Tl2ZnCl2 (I4/mmm) (in the unit cell of HgTl2Cl2) was studied in GGA-PBEsol, where its wavenumber of the lowest-lying optical phonon at the Brillouin zone centre (negative if imaginary) equals -34.95 1/cm, its mean high-frequency relative permittivity equals 4.867 and its long-wavelength index of refraction (isotropic average) equals 2.206.
Within LDA, TaSe2H (R3m) is found to have a wavenumber of the lowest-lying optical phonon at the Brillouin zone centre (negative if imaginary) of 158.2 1/cm, a mean high-frequency relative permittivity of 11.06 and a long-wavelength index of refraction (isotropic average) of 3.326.
Ge2TiF8 (C2/m) was studied in r2SCAN+rVV10 (remark: doubtful), where its wavenumber of the lowest-lying optical phonon at the Brillouin zone centre (negative if imaginary) equals -71.67 1/cm.
Within PET-OMat-S (machine-learned potential), Al5TiY4 (P4/mmm) is found to have a wavenumber of the lowest-lying optical phonon at the Brillouin zone centre (negative if imaginary) of 67.96 1/cm.
Within PET-OMAD-S (machine-learned potential), SnCd3S3Se (R3m) is found to have a wavenumber of the lowest-lying optical phonon at the Brillouin zone centre (negative if imaginary) of 49.20 1/cm.
Within GGA-PBEsol, Na2Mg2AsBi (P4mm) (remark: doubtful) is found to have a wavenumber of the lowest-lying optical phonon at the Brillouin zone centre (negative if imaginary) of 62.59 1/cm.
Within PET-MAD-S 1.6 (machine-learned potential), LuLi3As2 (P-3m1) is found to have a wavenumber of the lowest-lying optical phonon at the Brillouin zone centre (negative if imaginary) of 115.4 1/cm.
sodium aluminum iodide (I-4) (in the unit cell of CuAlI4) was studied in GGA-PBEsol, where its wavenumber of the lowest-lying optical phonon at the Brillouin zone centre (negative if imaginary) equals 27.52 1/cm, its mean high-frequency relative permittivity equals 4.019, its long-wavelength index of refraction (isotropic average) equals 2.005 and its birefringence n∥ − n⊥ relative to the optic axis equals -0.008.